Calculated properties

[rev-vdW-DF2] CH3CH(CH2)NC(CH3)NCH(CH3)CH3(ads) on (Co,Si)-terminated CoSi(100) (Si precoverage = 15.4 atoms/nm²), cell cross-section 1.56 nm^2 (remark: the surface itself rearranges; the layer rearranges into a lower form than its reference; an adsorbed state may be short-lived; the layer is metastable): shortest bond from adsorbate C to surface Si = 1.92 Å, shortest bond from adsorbate N to surface Si = 1.87 Å, longest C-C bond length within the adsorbate = 1.55 Å, longest C-N bond length within the adsorbate = 1.49 Å
[rev-vdW-DF2] CH3CNHCH2* on Co/Si-terminated CoSi2(110): shortest bond from adsorbate C to surface Si = 1.89 Å, shortest bond from adsorbate N to surface Co = 2.02 Å, shortest bond from adsorbate C to surface Co = 2.02 Å, longest C-N bond length within the adsorbate = 1.48 Å, C-C bond length within the adsorbate = 1.50 Å